Calculated properties

monoclinic BaSi2O5 by hybrid DFT (HSE06) -> calculated E_gap 6.6 eV
intermetallic Ca4Au3Bi [No. 139] by r²SCAN+rVV10 -> bulk modulus K 54 GPa
inverse spinel CuCo2O4 [No. 74] by DFT (r2SCAN) -> ρ_calc 6.07 g/cc, formation energy ΔEcp relative to the most competing phases 81 meV atom⁻¹, crystal binding energy relative to isolated atoms 4.64 eV atom⁻¹
intermetallic EuMg2Ag [No. 63] by DFT (r2SCAN) -> modulus of rigidity 21 GPa, elastic modulus (E) 53 GPa